DFT results

Crystal; Space group; System; Method; First inflection point of the P K-edge with a full core hole [eV]; Full-core-hole first-peak position in P 1s XAS [eV]; P K-edge XANES first-peak cross section (full core hole) [Mb]; Photon energy of the most intense P 1s NEXAFS resonance with a full core hole [eV]
Li4SrP3 (lithium strontium phosphide); P4/mmm; element: P, hole: whole; r2SCAN, with a whole hole; 2141.4; 2143.8; 0.128; 2148.1